According to r²SCAN+rVV10, SnHfLu$_2$S$_6$ (No. 146) has a compression modulus of 75 GPa.
At the r²SCAN+U level, the (213) surface plane of CrNaF$_6$ (No. 148) shows a γ$_{surf}$ of 0.2 J m-2.
At the r2SCAN level, Sc$_3$Ta$_2$TlB$_8$Bi (No. 156) shows a mean atomic volume of 13 A^3/atom.
At the HSE06 level, Tl2WO4 (C2/m) shows a calculated band-gap energy of 4.0 eV.
At the r2SCAN level, KZr6Se8 (P-3) shows a ρ$_{calc}$ of 5.72 g/cm^3, an energy relative to the most stable decomposition products of 37 meV per atom, a cohesive energy of 5.24 eV atom⁻¹ and a density of states at the Fermi level of 0.50 per eV per atom.
According to r2SCAN, TaHfCN (No. 186) has a mean atomic volume of 11 A^3/atom.
At the evGW0 level, Zn$_8$Ge$_3$SiO$_{16}$ (No. 115) shows a calculated band-gap energy of 4.7 eV.
At the r²SCAN+rVV10 level, the (011) surface plane of Cd$_{11}$Hg$_6$PbSe$_6$S$_{12}$ (No. 1) shows a γ$_{surf}$ of 0.4 J m-2.
According to r2SCAN, W$_3$TaAl$_3$N$_8$ (No. 194) has a mean atomic volume of 10 A^3/atom.
According to r2SCAN, Ta$_4$GaInTe$_4$ (No. 10) has a net magnetic moment μ of 0.0 μB/atom.
At the r²SCANh level, Al3BC (P63/mmc) shows a calculated band-gap energy of 1.1 eV.
According to r2SCAN, Sr2ZnSnN2 (P4mm) has a formation energy from the elements of -0.6 eV atom⁻¹.